With rev-vdW-DF2, we obtain for Mo(CH3)F5* dissociation into MoF5* and CH3* on Mo(321) (remark: further bonds break past the saddle) a Mo-C separation at the saddle point for the dissociating bond of 2.50 Å, an imaginary frequency of the transition state (magnitude, rigid slab) of 35 cm^-1, a net Bader charge on the adsorbate in the activated complex of -1.82 e and a ΔZPE‡ (forward) of -0.01 eV.